Calculated properties

Q: What does HISS give for substitutional C on the O site near the a-SiO2/a-InGaZnO4 interface, model 2 (in the amorphous InGaZnO4, 4.0 Å away from interface 1) (remark: one site in one model; shallow levels aren't counted; includes a wider rearrangement of the stack)?
A: The equilibrium charge state for EF = E_VBM of a-InGaZnO4 is 4 e and the stable charge state with the Fermi level at the conduction band minimum of a-InGaZnO4 is -2 e.